First-principles data

AgO6SbW [#163] by r2SCAN meta-GGA → modulus of rigidity (G) 24.9 GPa, tensile modulus 67.7 GPa, Poisson's ratio ν 0.36, crystallographic density D_x 6.97 g cm⁻³, K 57.3 GPa, universal anisotropy 4.2
Mg6Pd [Cmcm] by r2SCAN meta-GGA → modulus of rigidity (G) 27.0 GPa, tensile modulus 68.9 GPa, Poisson's ratio ν 0.27, crystallographic density D_x 2.89 g cm⁻³, K 51.0 GPa, universal anisotropy 0.43